| Crystal | Functional | Remark | Result |
|---|---|---|---|
| tetragonal ZnSiAs₂(101) on top of tetragonal CuGaSe₂(101), fit 2 | HSE06 hybrid DFT | this method missed its lab check | valence offset (film less substrate) 0.57 eV; conduction offset (film less substrate) 0.89 eV |
| cubic CaS(100) on top of tetragonal CdSiAs₂(110) | r2SCAN+rVV10 with HSE06 band edges | - | valence offset (film less substrate) -1.76 eV; conduction offset (film less substrate) 0.19 eV |
| GaSe(0001) (P6₃/mmc) on top of tetragonal CuInTe₂(001) | r2SCAN+rVV10 with HSE06 band edges | - | valence offset (film less substrate) 0.23 eV; conduction offset (film less substrate) 1.20 eV |
| cubic CdO(100) on top of monoclinic YTaO₄(111̄) | r2SCAN+rVV10 with HSE06 band edges | - | valence offset (film less substrate) 0.71 eV; conduction offset (film less substrate) -4.04 eV |
| cubic AlP(110) on top of orthorhombic SrTa₂O₆(001) | r2SCAN+rVV10 with HSE06 band edges | - | valence offset (film less substrate) 2.82 eV; conduction offset (film less substrate) 0.29 eV |
| orthorhombic GeS(001) on top of monoclinic Mg₃P₂O₈(011) | r2SCAN+rVV10 with HSE06 band edges | - | valence offset (film less substrate) 3.88 eV; conduction offset (film less substrate) -1.68 eV |
| F-43m TmNiSb(110) on I4/mmm La2O2Te(103) | r2SCAN+rVV10 with HSE06 band edges | 4f levels left out | valence offset (film less substrate) 1.12 eV; conduction offset (film less substrate) -1.11 eV |
| hexagonal AgCoO₂(0001) on top of tetragonal Ba₂ZrS₄(001) | r2SCAN+rVV10 with HSE06 band edges | - | valence offset (film less substrate) 0.68 eV; conduction offset (film less substrate) 2.11 eV |
| cubic GaSb(110) on top of tetragonal CdZnTe₂(100) [zincblende (110)], fit 2 | HSE06 hybrid DFT | not checked against measurements | valence offset (film less substrate) 0.74 eV; conduction offset (film less substrate) -0.15 eV |
| trigonal BaMg₂As₂(0001) on top of orthorhombic Sc₂Se₃(001) | r2SCAN+rVV10 with HSE06 band edges | - | valence offset (film less substrate) 0.32 eV; conduction offset (film less substrate) 0.65 eV |
| cubic TlCl(110) on top of cubic BeSe(110) | r2SCAN+rVV10 with HSE06 band edges | - | valence offset (film less substrate) -1.50 eV; conduction offset (film less substrate) -2.57 eV |
| P4/nmm LaOCl(001) on Fm-3m BaS(100) | r2SCAN+rVV10 with HSE06 band edges | - | valence offset (film less substrate) -2.95 eV; conduction offset (film less substrate) -0.41 eV |
| cubic BaTe(100) on top of cubic CsHgF₃(100) | r2SCAN+rVV10 with HSE06 band edges | - | valence offset (film less substrate) 2.21 eV; conduction offset (film less substrate) 1.92 eV |
| tetragonal CuAlTe₂(110) on top of tetragonal AgInSe₂(110) | r2SCAN+rVV10 | not checked against measurements | valence offset (film less substrate) 0.65 eV; conduction offset (film less substrate) 1.87 eV |
| trigonal SrZn₂As₂(0001) on top of trigonal Ac₂O₃(0001) | r2SCAN+rVV10 with HSE06 band edges | - | valence offset (film less substrate) 3.13 eV; conduction offset (film less substrate) -0.67 eV |
| R-3 ZnPdF6(11-20) on C2/c Y2GeO5(110) | r2SCAN+rVV10 with HSE06 band edges | - | valence offset (film less substrate) -1.61 eV; conduction offset (film less substrate) -3.57 eV |
| tetragonal AgYTe₂(100) on top of monoclinic ZnWO₄(010) | r2SCAN+rVV10 with HSE06 band edges | - | valence offset (film less substrate) 3.55 eV; conduction offset (film less substrate) 0.64 eV |
| cubic Si(110) on top of cubic BeTe(110) | r2SCAN+rVV10 with dielectric-dependent hybrid r2SCAN band edges | - | valence offset (film less substrate) 0.42 eV |
| cubic Cs₂PbCl₆(111) on top of trigonal SrMg₂As₂(0001) | r2SCAN+rVV10 with HSE06 band edges | - | valence offset (film less substrate) -1.25 eV; conduction offset (film less substrate) -0.69 eV |
| orthorhombic RuGa₂(001) on top of rhombohedral InSe(0001) | r2SCAN+rVV10 with HSE06 band edges | - | valence offset (film less substrate) 1.18 eV; conduction offset (film less substrate) 0.64 eV |
| cubic LiH(100) on top of cubic ZnS(110) | r2SCAN+rVV10 with HSE06 band edges | - | valence offset (film less substrate) -0.17 eV; conduction offset (film less substrate) 0.39 eV |
| F-43m AlSb(110) on R-3c Ba3W2O9(11-20) | r2SCAN+rVV10 with HSE06 band edges | - | valence offset (film less substrate) 0.72 eV; conduction offset (film less substrate) -2.65 eV |
| cubic Xe(100) on top of tetragonal AgLaOS(102) | r2SCAN+rVV10 with HSE06 band edges | - | valence offset (film less substrate) -3.15 eV; conduction offset (film less substrate) 1.43 eV |
| tetragonal AlInP₂(001) [zincblende (100)] on top of cubic ZnSe(100), fit 2 | HSE06 hybrid DFT | not checked against measurements | valence offset (film less substrate) -0.05 eV; conduction offset (film less substrate) -0.21 eV |